First-principles data

crystal & case & functional & remark & result \\
\hline
interstitial H near the interface of HfO2/SiO2 on Si(110) & 1.7 Å into the amorphous SiO2 from interface 4, the lower (110) face of Si against SiO2, bonded to 1 O at charge +1, bonded to 2 Hf at charge -1 & DFT (r2SCAN) & one site in one model; the H stays a proton, with its electrons on the stack's own atoms; a charge may be bound only by the small cell; its depth differs with its charge; the same calculation in HSE06 missed its lab check & effective correlation energy U (charge 0) -1.24 eV \\
N_O in amorphous In-Ga-Zn-O (In:Ga:Zn = 1:1:2) & O site originally coordinated by two Ga at 1.79 and 1.85 Å and one Zn at 1.94 Å & HSE06 (relaxed in HSE06) & a learned potential made the glass; not checked against measurements, and a related check on crystals missed; one site in one model & effective correlation energy U -0.47 eV \\
SiO2/Si(001) interface & Si dangling bond (backed by three Si, a centre of the Pb family) near the interface, 1.0 Å on the silicon side of interface no. 1 & HISS & one site in one model; the same calculation in HSE06 failed its lab check & effective correlation energy U (charge 0) 1.35 eV \\
Si dangling bond with two N and one O back bonds near the Si(001)/Si2N2O interface & distance from interface 2 into the amorphous Si2N2O: 3.4 Å & DFT (r2SCAN) & one site in one model; the same calculation in HSE06 missed its lab check & effective correlation energy U (charge 0) -0.17 eV \\
N_O defect in melt-quenched amorphous InGaZnO4 (quench rate: 270 K/ps) & site average & DFT (r2SCAN) & a learned potential made the glass; not checked against measurements, and a related check on crystals missed; a single hole may be bound too weakly & effective correlation energy U 0.16 eV \\
N dopant at the O site of amorphous In-Ga-O with cation ratio In:Ga = 1:2 & first coordination shell of the O site before defect formation: Ga 1.85 Å, In 2.12 Å, In 2.19 Å, Ga 2.21 Å & hybrid DFT (HSE06) & a learned potential made the glass; not checked against measurements, and a related check on crystals missed; a single hole may be bound too weakly; one site in one model; a lower form of another sort isn't counted & effective correlation energy U -2.85 eV \\
Si vacancy near the HfO2/Si(001) interface & in Si, 3.1 Å from interface 1 (upper Si(001) face in contact with HfO2), site coordinated by 4 Si & hybrid DFT (HSE06) & one site in one model; includes a wider rearrangement of the stack; the carrier is trapped on other atoms nearby; not converged with the cell's size; this method missed its lab check & effective correlation energy U (charge +1) 0.07 eV \\
N dopant at the O site of amorphous In-Zn-O with cation ratio In:Zn = 1:2 & at an O site with original Zn–O bonds of 1.95 and 1.98 Å and In–O bonds of 2.17 and 2.28 Å & HISS & a learned potential made the glass; not checked against measurements, and a related check on crystals missed; a single hole may be bound too weakly; one site in one model & effective correlation energy U 0.65 eV \\
extra O atom at an interstitial site near the amorphous Al2O3/amorphous InGaZn4O7 interface & 7.0 Å into the amorphous InGaZn4O7 from interface 2, bonded to 1 In + 3 Zn at charge +2, bonded to 1 Ga + 2 In + 1 Zn at charge -2 & DFT (r2SCAN) & one site in one model; the defect moves or rebonds away from this site; not converged with the cell's size; the same calculation in HSE06 missed its lab check & effective correlation energy U (charge -1) -0.49 eV \\
O vacancy near the interface of monoclinic-phase HfO2(001) on an amorphous SiO2 layer & distance from interface 2 into m-HfO2: 0.8 Å, site bonded to 2 hafnium atoms & hybrid DFT (HSE06) & one site in one model; this method missed its lab check & effective correlation energy U (charge +1) 0.55 eV; effective correlation energy U (charge 0) 1.22 eV \\
N_O in amorphous In-Ga-Zn-O (In:Ga:Zn = 5:1:6) & site average & DD-PBE0 & a learned potential made the glass; not checked against measurements, and a related check on crystals missed; a single hole may be bound too weakly & effective correlation energy U -0.02 eV \\
intact O2 molecule in the interstitial space of amorphous In–Ga–Zn oxide (In/Ga/Zn = 1/2/1) & adjacent to a void, where the charge 0 state is a triplet O2 molecule with no metal bound to either O & DFT (r2SCAN) & a learned potential made the glass; not checked against measurements, and a related check on crystals missed; one site in one model & effective correlation energy U 0.28 eV \\
interstitial H near the interface of amorphous Al2O3 on amorphous In3GaZn2O8 & 0.5 Å into the amorphous Al2O3 from interface 2, bonded to 1 O at charge +1, bonded to 1 In + 1 Zn at charge -1 & HISS & one site in one model; its depth differs with its charge; the same calculation in HSE06 missed its lab check & effective correlation energy U (charge 0) -4.96 eV \\
an interstitial O2 molecule in amorphous In-Ga-Zn oxide (In:Ga:Zn = 10:1:1) & mean over sites beside voids & hybrid DFT (HSE06) & a learned potential made the glass; not checked against measurements, and a related check on crystals missed & effective correlation energy U 0.14 eV \\
O vacancy near the o-Hf0.5Zr0.5O2(100)/a-SiO2 interface & layer: amorphous SiO2, distance from interface 1: 0.6 Å, bonded atoms: 1 Hf + 1 Si & HISS & one site in one model; includes a wider rearrangement of the stack; not converged with the cell's size; the same calculation in HSE06 missed its lab check & effective correlation energy U (charge +1) -2.74 eV \\
extra O atom at an interstitial site near the amorphous HfO2/amorphous InGaZn4O7 interface & 1.2 Å inside a-HfO2 from interface 1, coordinated by 2 O (q = +2) or by 2 Hf and 1 Zn (q = -2) & hybrid DFT (HSE06) & one site in one model; the defect moves or rebonds away from this site; this method missed its lab check & effective correlation energy U (charge 0) 1.79 eV \\